{"compound": "Zn2Sn5P8", "space_group": "P-42m", "method": "r²SCAN", "density [g/cm³]": 4.50, "energy above competing phases [meV/atom]": 42, "cohesive energy [eV/atom]": 3.22}
{"compound": "B2 rhodium aluminide", "space_group": "Pm3̄m, cubic", "expt.": "density = 8.1 g/cm³ (X-ray)", "method": "r²SCAN", "density [g/cm³]": 8.18, "energy above competing phases [meV/atom]": -177, "cohesive energy [eV/atom]": 5.68, "states at Fermi level [per eV per atom]": 0.22}
{"compound": "gold", "space_group": "P6₃/mmc, hexagonal", "expt.": "Au (Fm-3m): density = 19.3 g/cm³ (pure), cohesive energy = 3.9 eV per atom (sublimation energy)", "method": "r2SCAN+rVV10", "density [g/cm³]": 17.22, "energy above competing phases [meV/atom]": 104, "cohesive energy [eV/atom]": 3.71, "states at Fermi level [per eV per atom]": 0.28}
{"compound": "RhGeTe", "space_group": "P2₁/c, monoclinic", "method": "r2SCAN+rVV10", "density [g/cm³]": 8.44, "energy above competing phases [meV/atom]": -56, "cohesive energy [eV/atom]": 4.66}
{"compound": "BaZn₃(NH₂)₃ClF₄", "space_group": "P1, triclinic", "method": "r²SCAN", "density [g/cm³]": 3.23, "energy above competing phases [meV/atom]": 88, "cohesive energy [eV/atom]": 3.61}
{"compound": "Ba11PbBi8W4O36", "space_group": "P1", "method": "r²SCAN", "density [g/cm³]": 7.89, "cohesive energy [eV/atom]": 5.29}
{"compound": "NaMgWN₃", "space_group": "Pca2₁, orthorhombic", "method": "r²SCAN", "density [g/cm³]": 5.29, "energy above competing phases [meV/atom]": 42, "cohesive energy [eV/atom]": 4.98}
{"compound": "Zr₃V₂Si₃C", "space_group": "P6₃/mcm, hexagonal", "method": "r²SCAN", "density [g/cm³]": 5.80, "energy above competing phases [meV/atom]": 25, "cohesive energy [eV/atom]": 6.20, "states at Fermi level [per eV per atom]": 0.31}
{"compound": "Mg₄Ir₆PtAs₆", "space_group": "Im3̄m, cubic", "method": "r²SCAN", "density [g/cm³]": 11.55, "energy above competing phases [meV/atom]": 80, "cohesive energy [eV/atom]": 4.74, "states at Fermi level [per eV per atom]": 0.28}
{"compound": "tin diselenide", "space_group": "I4̄2d, tetragonal", "expt.": "SnSe2 (P-3m1): cohesive energy = 3.03 eV per atom (heats of formation); SnSe2 (trigonal, P-3m1): density = 6.01 g/cm³", "method": "r2SCAN+rVV10", "density [g/cm³]": 4.98, "energy above competing phases [meV/atom]": 65, "cohesive energy [eV/atom]": 3.31}
{"compound": "Mg3CdV4F16", "space_group": "Cmm2", "method": "r2SCAN+U", "density [g/cm³]": 3.93, "energy above competing phases [meV/atom]": 18}
{"compound": "Na₃LiMg₂Zn₂F₁₂", "space_group": "I4₁/acd, tetragonal", "method": "r²SCAN", "density [g/cm³]": 3.30, "cohesive energy [eV/atom]": 4.19}
{"compound": "Ni₄Ga₃Sb", "space_group": "Im3̄m, cubic", "method": "r2SCAN+rVV10", "density [g/cm³]": 9.13, "energy above competing phases [meV/atom]": 203, "cohesive energy [eV/atom]": 4.11, "states at Fermi level [per eV per atom]": 0.25}
{"compound": "Li₂Sr₄(O₂)₅", "space_group": "P2₁/c, monoclinic", "method": "r²SCAN", "density [g/cm³]": 4.10, "energy above competing phases [meV/atom]": 30, "cohesive energy [eV/atom]": 4.35}
{"compound": "Hf2(CN2)N2", "space_group": "P-3m1", "method": "r²SCAN", "density [g/cm³]": 8.20, "energy above competing phases [meV/atom]": -41, "cohesive energy [eV/atom]": 6.94}
{"compound": "Zr2Bi2N", "space_group": "P-3m1", "method": "r²SCAN", "density [g/cm³]": 9.06, "energy above competing phases [meV/atom]": 70, "cohesive energy [eV/atom]": 5.07, "states at Fermi level [per eV per atom]": 0.49}
{"compound": "ZnAl6As4Se4", "space_group": "P-421m", "method": "r2SCAN+rVV10", "density [g/cm³]": 4.02, "energy above competing phases [meV/atom]": 10, "cohesive energy [eV/atom]": 3.92}
{"compound": "MnFe₃Co₂Si₂", "space_group": "R3m, rhombohedral", "method": "r²SCAN", "density [g/cm³]": 7.66, "energy above competing phases [meV/atom]": 52, "cohesive energy [eV/atom]": 4.81, "states at Fermi level [per eV per atom]": 0.50}
{"compound": "niobium diarsenide", "space_group": "C2/m, monoclinic", "expt.": "density = 7.41 g/cm³ (monoclinic)", "method": "r²SCAN", "density [g/cm³]": 7.38, "energy above competing phases [meV/atom]": -80, "cohesive energy [eV/atom]": 4.67, "states at Fermi level [per eV per atom]": 0.07}
{"compound": "Dy₂CF₂", "space_group": "P3̄m1, trigonal", "method": "r2SCAN+rVV10", "density [g/cm³]": 8.64, "energy above competing phases [meV/atom]": -102}
{"compound": "CoGaAs", "space_group": "R-3m", "method": "PBEsol", "density [g/cm³]": 7.69, "energy above competing phases [meV/atom]": 104, "states at Fermi level [per eV per atom]": 0.48}
{"compound": "LiFeAs₂O₇", "space_group": "C2, monoclinic", "method": "r2SCAN+U", "density [g/cm³]": 4.19, "energy above competing phases [meV/atom]": -15}
{"compound": "K₃NaZn₁₂O₁₄", "space_group": "Pm, monoclinic", "method": "r2SCAN+rVV10", "density [g/cm³]": 4.94, "energy above competing phases [meV/atom]": 58, "cohesive energy [eV/atom]": 3.71}
{"compound": "Ti₁₂N₁₃", "space_group": "P3̄m1, trigonal", "method": "r2SCAN+rVV10", "density [g/cm³]": 5.33, "energy above competing phases [meV/atom]": 74, "cohesive energy [eV/atom]": 6.75, "states at Fermi level [per eV per atom]": 0.38}
{"compound": "monoclinic indium germanate", "method": "r2SCAN+rVV10", "density [g/cm³]": 5.69, "energy above competing phases [meV/atom]": 41, "cohesive energy [eV/atom]": 4.88}
{"compound": "K2MoO4", "space_group": "C2/m", "expt.": "density = 3.105 g/cm³ (monoclinic, X-ray powder diffraction)", "method": "r2SCAN+rVV10", "density [g/cm³]": 3.21, "energy above competing phases [meV/atom]": -126, "cohesive energy [eV/atom]": 5.05}
{"compound": "sodium disilicate", "space_group": "P2₁/c, monoclinic", "expt.": "density = 2.57 g/cm³ (low-temperature form)", "method": "r²SCAN", "density [g/cm³]": 2.49, "energy above competing phases [meV/atom]": 6, "cohesive energy [eV/atom]": 5.58}
{"compound": "HgIn₂(P₂S₆)₂", "space_group": "P2, monoclinic", "method": "r2SCAN+rVV10", "density [g/cm³]": 3.62, "energy above competing phases [meV/atom]": 6, "cohesive energy [eV/atom]": 3.44}
{"compound": "SrTaO₃", "space_group": "Pnma, orthorhombic", "method": "r²SCAN", "density [g/cm³]": 8.06, "energy above competing phases [meV/atom]": 72, "cohesive energy [eV/atom]": 6.78, "states at Fermi level [per eV per atom]": 0.24}
{"compound": "Cr23C6-type Fe₂₃B₆", "space_group": "Fm3̄m, cubic", "expt.": "density = 7.38 g/cm³ (cubic)", "method": "r²SCAN", "density [g/cm³]": 7.44, "energy above competing phases [meV/atom]": 33, "cohesive energy [eV/atom]": 5.10, "states at Fermi level [per eV per atom]": 0.51}
{"compound": "full-Heusler Co₂FeGe", "method": "r²SCAN", "density [g/cm³]": 8.83, "energy above competing phases [meV/atom]": -23, "cohesive energy [eV/atom]": 4.69, "states at Fermi level [per eV per atom]": 0.15}
{"compound": "Sc₃B₄Br", "space_group": "R3̄m, rhombohedral", "method": "r²SCAN", "density [g/cm³]": 4.27, "cohesive energy [eV/atom]": 5.71, "states at Fermi level [per eV per atom]": 0.272}